Simulation summary

Task: estimate the PBE+U result for V3CoAg3O8 in P-1, #2.
Answer: magnetic moment per atom 0.1 μB per atom

Q: What does WC give for VNiSi in F-43m, #216?
A: The magnetic moment per atom is 0.3 μB per atom.

Task: estimate the r2SCAN meta-GGA result for ZrMnSi in Pnma, #62 (FM).
Answer: magnetic moment per atom 1.0 μB per atom

Task: estimate the TPSS result for Cr2HfTiN4 in P2/m, #10 (sheared by +2.4% between the [100] and [010] axes) (remark: doubtful).
Answer: magnetic moment per atom 0.5 μB per atom

Q: What does DFT (PBE) give for Sc2MnS4Cl2 in I4/mmm, #139 (sheared by +1.5% between the [110] and [001] axes)?
A: The magnetic moment per atom is 0.3 μB per atom.

Q: What does HSE06 hybrid DFT give for Zr4Cr3N7 in C2/m, #12 (uniaxially strained by -3% along [100])?
A: The magnetic moment per atom is 0.6 μB per atom.

Q: What does DFT (PBEsol) give for Li12Mn4SO11 in Amm2 (remark: not the ground state)?
A: The magnetic moment per atom is 0.6 μB per atom.

Task: estimate the r2SCAN meta-GGA result for Ru2Co in P-3m1, #164 (at the lattice parameters of Ru2Pt).
Answer: magnetic moment per atom 0.6 μB per atom